Computed values

[r2SCAN] hafnium silicate (I4_1/amd), vacancy-Ti pair (V_O–Ti_Hf), charge +2, atom: O with 2 Si at 1.65 to 1.76 Å and 1 Hf at 2.29 Å, 4.2 Å from the defect: ground-state partial charge on oxygen from Bader analysis = -1.61 e, O Bader charge variation ΔQ with respect to the perfect lattice = -0.13 e
[r2SCAN] amorphous indium gallium zinc oxide with an atomic ratio of In:Ga:Zn = 2:1:2, O atom (bonded to 2 In and 1 Ga; 3.59 Å from the defect) at interstitial H (charge -1; as a hydroxyl; nearest metals Ga at 2.3 Å, Ga at 2.5 Å, Ga at 2.6 Å, Zn at 2.6 Å and In at 2.6 Å) (remark: not checked against measurements; a learned potential made the glass; metals trap two of the electrons, and in HSE06 such forms are almost never as stable as charge +1; includes a lasting rearrangement of the glass; without the cell's charged background, about 0.2 eV higher per unit of positive charge; with the core hole its sign may differ): O 1s BE shift (initial state only) vs. mean O BE of the defect-free film = -0.07 eV, O 1s binding energy shift without final-state effects, relative to the same atom in the absence of the defect = 0.27 eV
[RPBE on rescaled rev-vdW-DF2 geometries] atomic oxygen incorporated interstitially just below the Al-terminated (100) facet of NiAl, least strongly bound atom of the O adlayer (4.5 nm⁻², 3 per cell), lowest-energy site at a depth of 2.15 to 4.3 Å, other adatoms remaining on the surface (remark: the same calculation in rev-vdW-DF2 missed its lab check on pure metals; the layer reconstructs the surface, and other reconstructions may be lower; metastable, as a structure with a displaced host atom lies lower): energy relative to the O adatom = 3.09 eV
[BEEF-vdW + harmonic transition-state theory on rescaled rev-vdW-DF2 geometries and vibrations] indiffusion of atomic hydrogen at the aluminum/ruthenium-terminated RuAl(110) surface, H areal density 1.3 nm⁻², initial state: most stable subsurface site ≤ 2.15 Å deep, final state: most stable site 2.15–4.3 Å deep, no tunneling (remark: not checked against measurements): base-10 logarithm of the rate constant in s⁻¹ at 200 °C = 10.7, base-10 logarithm of the rate constant in s⁻¹ at 300 °C = 11.1, base-10 logarithm of the rate constant in s⁻¹ at 400 °C = 11.4
[HSE06 ΔSCF on r²SCAN+rVV10 geometries] F-terminated Si(100)-(2×1) (one F per dimer atom), N atom (bonded to 2 C and Ti, and to Si of the surface) of intact adsorbed Ti(NMe2)4, coverage 0.85 × 10¹⁴ cm⁻² (remark: not checked against measurements; partly dissociated, with a bond stretched by over 18%; at best metastable, as a reacted form is lower): N 1s core-level shift (CLS) referenced to N bonded to 2 C and Ti in a free Ti(NMe2)4 molecule = 2.17 eV
[PBEsol on r²SCAN geometries] vanadium aluminum carbide (P6_3/mmc), vacancy-mediated Zn diffusion, Al-site substitutional–vacancy pair, vacancy also on the Al site (remark: the same calculation in r2SCAN missed its lab check): extrinsic diffusion activation energy (fixed vacancy concentration) = 0.84 eV
[r2SCAN] R3m-phase InGaZnO4 doped on the Zn site at P/(P + Zn) = 11.1 at.% (1.4×10²¹ P atoms/cm³), crystal with Ga and Zn in separate layers, periodic array of neutral dopants, at the undoped r2SCAN lattice, second-lowest competing form, site symmetry m (remark: not checked against measurements): energy relative to the preferred form with site symmetry m = 0.93 eV, average P nearest-neighbor distance = 1.984 Å, smallest first-neighbour distance around phosphorus = 1.595 Å, longest bond length around P = 2.353 Å, P off-center displacement = 0.25 Å
[r2SCAN] wurtzite GaN with Ca on 12.5% of the cation sites and Sn on 12.5% of the cation sites, stress-free, one quasi-random Ga36Ca6Sn6N48 cell, uniform polarization reversal through the layered hexagonal structure (remark: the same calculation in r2SCAN+rVV10 missed its lab check; real films switch at far lower fields): theoretical intrinsic coercivity from the steepest slope of the polarization-reversal path, forward = 32.7 MV/cm, backward-switching intrinsic Ec, from the steepest gradient of the energy–polarization path = 31.6 MV/cm
[HSE06] monoclinic hafnium oxide (P2_1/c), Ta-Sn pair (Ta_Hf–Sn_Hf), charge 0, spin 1/2, about C1 symmetry, nucleus: Sn with 7 O at 2.05 to 2.44 Å, part of the defect and with the most spin (remark: this charge is never the stable one; the isotropic part lacks core polarization): principal ¹¹⁹Sn hyperfine coupling constant of smallest magnitude = -24114 MHz, ¹¹⁹Sn hyperfine A-tensor eigenvalue with the second-largest absolute value = -24126 MHz, principal ¹¹⁹Sn hyperfine coupling constant of largest magnitude = -24300 MHz
[HSE06-D3(BJ)//r²SCAN+rVV10] OH-terminated α-cristobalite SiO2(101) with 4.9 OH nm⁻² as single silanols, reaction La-O-H* + LaCp3 → La-O-La(C5H5)2* + CpH (next cycle's ligand exchange; following O-H* + LaCp3 → O-La(C5H5)2* + CpH and then O-La(C5H5)2* + H2O → O-La(C5H5)(OH)* + CpH and then O-La(C5H5)(OH)* + H2O → O-La(OH)2* + CpH; the grafted La is bonded to two O and two OH of the surface), calculated in a cell of 1.63 square nanometers (remark: the reference surface relaxed to a lower form; the starting fragment isn't quite the equation's): calculated band gap of the thin slab before the reaction step (surface states included) = 6.57 eV, pre-reaction HOMO level of the slab relative to E_vac = -7.78 eV, vacuum-aligned lowest empty level of the slab before the surface reaction = -1.22 eV, calculated energy gap of the thin slab including surface states at the reaction's saddle point = 4.47 eV, calculated thin-slab band gap including surface states after the reaction and removal of any gaseous product = 4.96 eV, E_HOMO − E_vac of the slab after the reaction step with any gaseous product removed = -6.24 eV
[r²SCAN ΔSCF on r²SCAN+rVV10 geometries] hydroxylated β-Ga2O3(010), with 5.8 terminal OH and 5.8 bridging OH per nm², W atom (in F5W; bonded to 5 F, and to O of the surface) of the adsorbed product of the step O-H* + WF6 → O-WF5* + HF, coverage 0.73 per nm² (remark: not checked against measurements; the product may have lower forms; less sure for a transition metal in a compound): W 4f7/2 CLS in the initial-state approximation, relative to W bonded to 6 F in an isolated WF6 molecule = -1.66 eV
[LAK with a full core hole on r²SCAN geometries] amorphous indium gallium zinc oxide with an atomic ratio of In:Ga:Zn = 1:2:1, O atom (of those within 4 Å) whose 1s level changes most at an O vacancy (charge 0) (remark: such values missed their lab check; a learned potential made the glass; some sites include a lasting rearrangement of the glass): chemical shift of the O K-edge NEXAFS onset from the same atom's defect-free value, mean across the 4 sites with 1 In and 2 Ga in the first coordination shell = -0.29 eV, per-atom defect-induced shift of the O K-edge onset, averaged over the 9 O sites coordinated by 1 In, 1 Ga and 1 Zn = -0.24 eV, per-atom defect-induced shift of the O K-edge onset, averaged over the 3 O sites coordinated by 1 In, 1 Ga and 2 Zn = -0.43 eV, shift of the intensity-weighted mean energy of the oxygen K-edge absorption from the same atom's defect-free value, averaged across 32 sites = 0.00 eV, O K-edge XAS center-of-mass shift relative to the same atom with no defect (bottom of the range over 32 sites) = -0.38 eV, shift in the centre of gravity of the O K-edge absorption with respect to the same atom in the absence of the defect, maximum across 32 sites = 0.76 eV
[RPBE] an O vacancy near the interface of HfO2/SiO2 on Si(110), 0.5 Å into the amorphous SiO2 from interface 1, the upper (110) face of Si against SiO2, total charge 0, reaction: Si-Si + H2O → Si-OH + H-Si (remark: one path at one site in one model; more than one step, with one saddle converged; not checked against measurements): transition-state energy relative to the isolated neutral site and gas-phase H2O = 3.48 eV
[ωB97M-V//ωB97X-D3(BJ)] dissociative (e,2e) reaction of gas-phase Co(OAc)3 leading to neutral Co(OAc)2 and structurally rearranged OAc⁺ (remark: not checked against measurements): 0 K thermochemical limit for the reaction = 9.83 eV
[r²SCAN+rVV10 + transition-state theory with a kT/h prefactor] an O vacancy near the interface of SiO2 on Si(001) (model 3), 0.1 Å into the amorphous SiO2 from interface 1, total charge 0, reaction: Si-Si + H2O → Si-OH + H-Si (remark: one path at one site in one model; not checked against measurements): common logarithm of the forward rate coefficient in s⁻¹, with zero-point correction, at 125 °C = -7.3, common logarithm of the forward rate coefficient in s⁻¹, with zero-point correction, at 400 °C = 1.2, log10 k_−1 (k_−1 in s⁻¹, reverse step, ZPE-corrected) at 125 °C = -16.7, log10 k_−1 (k_−1 in s⁻¹, reverse step, ZPE-corrected) at 400 °C = -4.3
[HSE06 on r²SCAN+rVV10 geometries] antipolar orthorhombic (Pbca) ZrO2 with La on 6.25% of the cation sites and Ta on 6.25% of the cation sites, clamped to the polar phase's (001) plane at -2% biaxial strain, in its own lowest orientation, one quasi-random Zr28La2Ta2O64 cell (remark: not checked against measurements): calculated bandgap energy (counting any defect levels) = 5.07 eV